Calculated properties

- amorphous InZnO_x (In/Zn = 1/5), Zn atom (bonded to 4 O at 1.93 to 2.06 Å), no defects, quench #5: DFT (r2SCAN) (remark: such values missed their lab check; a learned potential made the glass) C_Q(⁶⁷Zn) -18.7 MHz, quadrupole asymmetry parameter η 0.19